Calculated properties

Mo (Im-3m), Mo-site V at an edge dislocation with b ∥ ⟨100⟩, Burgers vector b = ⟨100⟩, ξ = ⟨011⟩, glide on (011), linear defect density of 1 per 8.9 Å by GGA-PBEsol → shortest bond length of V at the dislocation core 2.46 angstrom, net charge of V at the dislocation core from Löwdin population analysis 0.25 e, lowest-energy site to core center distance 1.7 angstrom, excess Voronoi volume of its most stable site in the clean dislocation core -6.2 %